DFT results

Within r2SCAN+rVV10, the reaction Si-H + HCl → Si-Cl + H2 of one molecule with one Si-H bond in Si-rich a-SiN:H with 13 at.% H (Si52N56H16 model) (at one 1.48 Å bond picked as typical, with the attacked Si bonded to 1 H and 3 N, and the leaving H to 1 Si, in the product) (remark: the glass is a bond-switching model) is found to have a distance between the attacked Si and the Cl of the molecule of 2.07 Å.